{"compound": "Bi8 S3", "space_group": "#166", "method": "r²SCAN+rVV10", "formation energy [eV per atom]": -0.17}
{"compound": "Li1 Lu1 O8 W2", "space_group": "#13", "method": "r2SCAN meta-GGA", "formation energy [eV per atom]": -2.74}
{"compound": "Br8 Hg1 Tl2", "space_group": "#12", "method": "r²SCAN+rVV10", "formation energy [eV per atom]": -0.55}
{"compound": "H6 Mn1 Na1 Sr1", "space_group": "#216", "method": "r2SCAN meta-GGA", "formation energy [eV per atom]": -0.35}
{"compound": "Ga2 Nb5 Sb1", "space_group": "#140", "method": "r2SCAN meta-GGA", "formation energy [eV per atom]": -0.43}
{"compound": "Ca2 K2 O7 Si2", "space_group": "#162", "method": "r2SCAN meta-GGA", "formation energy [eV per atom]": -2.96}
{"compound": "SrH(OH)", "space_group": "P4/nmm", "method": "HSE06 hybrid DFT", "formation energy [eV per atom]": -1.40}
{"compound": "Al1 Cu2 In1 S2 Se2", "space_group": "#5", "method": "r2SCAN meta-GGA", "formation energy [eV per atom]": -0.72}
{"compound": "Al2 Se2 Te1", "space_group": "#9", "method": "r2SCAN meta-GGA", "formation energy [eV per atom]": -0.82}
{"compound": "Cu9 Ga2 Y1", "space_group": "#141", "method": "r2SCAN meta-GGA", "formation energy [eV per atom]": -0.17}
{"compound": "Ba1 O4 Tm2", "space_group": "#63", "method": "r2SCAN meta-GGA", "formation energy [eV per atom]": -3.63}
{"compound": "As23 Cd12 Mn1", "space_group": "#1", "method": "r²SCAN+rVV10", "formation energy [eV per atom]": -0.08}
{"compound": "N3 Zn1 Zr4", "space_group": "#194", "method": "r2SCAN meta-GGA", "formation energy [eV per atom]": -1.50}
{"compound": "La1 Pb1 Pd1", "space_group": "#189", "method": "r2SCAN meta-GGA", "formation energy [eV per atom]": -0.86}
{"compound": "Cr3C2", "space_group": "Pnma", "method": "r2SCAN meta-GGA", "formation energy [eV per atom]": 0.00, "experiment": "formation enthalpy -88.8 kJ/mol (orthorhombic, 298 K)"}
{"compound": "Bi1 Ca2 Na3 O6", "space_group": "#70", "method": "r2SCAN meta-GGA", "formation energy [eV per atom]": -2.13}
{"compound": "Li1 Sc1 Te2", "space_group": "#164", "method": "r²SCAN+rVV10", "formation energy [eV per atom]": -1.40}
{"compound": "Br8 Hg3 Rb2", "space_group": "#12", "method": "r²SCAN+rVV10", "formation energy [eV per atom]": -0.97}
{"compound": "C1 Hf4 O1", "space_group": "#14", "method": "DFT (PBEsol)", "formation energy [eV per atom]": -1.25}
{"compound": "As1 Cu8 Ge4 Mg4 Te15", "space_group": "#8", "method": "HSEsol", "formation energy [eV per atom]": -0.34}
{"compound": "Pd2 Sb3 Sr3", "space_group": "#63", "method": "r2SCAN meta-GGA", "formation energy [eV per atom]": -1.03}
{"compound": "Sc5SbTe4", "space_group": "I4/m", "method": "r2SCAN meta-GGA", "formation energy [eV per atom]": -1.26}
{"compound": "Gd1 I6 K3", "space_group": "#14", "method": "r²SCAN+rVV10", "formation energy [eV per atom]": -1.66}
{"compound": "Cl48 K7 Pb1 Rb16 Rh8", "space_group": "#8", "method": "r2SCAN meta-GGA", "formation energy [eV per atom]": -1.69}
{"compound": "Ge1 Hf8 O32 Sn7", "space_group": "#69", "method": "r²SCANh", "formation energy [eV per atom]": -2.81}
{"compound": "CoAl5", "space_group": "I4/mcm", "method": "r2SCAN meta-GGA", "formation energy [eV per atom]": -0.23}
{"compound": "In2 Ni1 Y1", "space_group": "#63", "method": "r2SCAN meta-GGA", "formation energy [eV per atom]": -0.54}
{"compound": "Ir3 Th1", "space_group": "#221", "method": "r2SCAN meta-GGA", "formation energy [eV per atom]": -0.61}
{"compound": "Ir3Si2", "space_group": "P-3m1", "method": "r2SCAN meta-GGA", "formation energy [eV per atom]": -0.68}
{"compound": "Cu1 Rh4", "space_group": "#166", "method": "r2SCAN meta-GGA", "formation energy [eV per atom]": 0.03}
{"compound": "rutile (TiO2)", "method": "r²SCAN+rVV10", "formation energy [eV per atom]": -3.37, "experiment": "formation enthalpy -225.7 kcal/mol (rutile)"}
{"compound": "Be7 Cd24 O32 Zn1", "space_group": "#8", "method": "HSE06 hybrid DFT", "formation energy [eV per atom]": -1.38}